DFT results

Calculations on Ga₄P₂AsSb (P3m1, trigonal) with LAK (remark: doubtful: the gap is so narrow that the bands may be inverted) yield a CBM effective mass of 0.16 m_0. With DFT-PBEsol, we obtain for B3 beryllium telluride (+1.6% biaxial strain in the (111) plane, other dimensions held) a CBM effective mass of 0.35 m_0. With DFT-HSE06, we obtain for GeHfO₃ (Pm3̄m, cubic) (at 9 GPa) a CBM effective mass of 0.29 m_0. With TM, we obtain for CsSnSbBr6 (P312) a CBM effective mass of 0.65 m_0. With PBEsol+D3(BJ), we obtain for rocksalt rubidium fluoride a CBM effective mass of 0.46 m_0. Calculations on C10H8As3O6Nb (C2) with r2SCAN+D3(BJ)-ATM yield a CBM effective mass of 1.06 m_0. With DFT-PBEsol, we obtain for zinc tin mercury sulfide (Zn₃SnHg₂S₆) (P1, triclinic) a CBM effective mass of 0.31 m_0. With r2SCAN+D3(BJ)-ATM, we obtain for C6H11NO2 (P-1) a CBM effective mass of 2.39 m_0. With DFT-r2SCAN, we obtain for Ba₄SSe₃ (R3̄m, rhombohedral) a CBM effective mass of 0.43 m_0. With DFT-HSE06, we obtain for RbLiZnTe2 (I-4m2) (on the lattice of KLiZnTe2) a CBM effective mass of 0.19 m_0. Calculations on indium aluminum phosphide (In₂Al₃P₅) (R3m, rhombohedral) (+2% biaxial strain in the (0001) plane, other dimensions held) with DFT-PBEsol yield a CBM effective mass of 0.37 m_0. Calculations on C9H10As2 (P21) with SCAN+rVV10 (remark: doubtful) yield a CBM effective mass of 3.10 m_0. Calculations on lithium ytterbium oxide (R3̄m, rhombohedral) with DFT-HSE06 yield a CBM effective mass of 0.76 m_0. Calculations on Hf₂Zr₂S₅Se₃ (Pm, monoclinic) with rev-vdW-DF2 yield a CBM effective mass of 0.42 m_0. With DFT-r2SCAN, we obtain for scandium tungsten oxide (Sc₆WO₁₂) (R3̄, rhombohedral) (remark: doubtful) a CBM effective mass of 4.66 m_0. Calculations on Sr₂CaNBi (P4/mmm, tetragonal) with DFT-HSE06 yield a CBM effective mass of 0.12 m_0.